Computed values

* AlO3Y [R32]: MACE-MPA-0 (machine-learned potential) bulk modulus 174 GPa; vs experiment: AlO3Y (GdFeO3-type perovskite, Pnma): bulk modulus = 192 GPa (isothermal, from high-pressure compression)
* Co2P2ReW [Pmn21]: SevenNet-l3i5 (machine-learned potential) bulk modulus 254 GPa
* MoO12Re3 [P4/mmm]: MACE-MPA-0 (machine-learned potential) bulk modulus 211 GPa
* Cd2MgO6Zn3 [P3m1]: GGA-PBE bulk modulus 109 GPa
* Ge5Si6Sn [P3m1]: GFN1-xTB (tight binding) bulk modulus 74 GPa
* SSr4Te3 [Pm-3m]: GGA-PBEsol bulk modulus 38 GPa
* Ag3Al4 [C2/m]: MACE-MPA-0 (machine-learned potential) bulk modulus 83 GPa
* GePt2Si [P21/m]: SevenNet-l3i5 (machine-learned potential) bulk modulus 142 GPa
* In3AlGaAs5 [Cm]: PET-OMAD-S+D3(BJ) (machine-learned potential) bulk modulus 63 GPa
* Mo2Se8WZr [Pmm2]: GFN1-xTB (tight binding) (remark: doubtful: it relaxed to a cell whose proportions differ from the given one's by over 8%) bulk modulus 45 GPa
* BaCdNa2Sb2 [Pmc21]: GGA-PBEsol bulk modulus 30 GPa
* Al2As5GaIn2 [R3m]: GGA-PBEsol bulk modulus 64 GPa